Simulation summary

We ran RPBE on substitutional Mg in bcc iron and found that its local magnetic moment on the solute atom is -0.1 μ_B and its change in total magnetic moment due to the defect is -1.9 μ_B.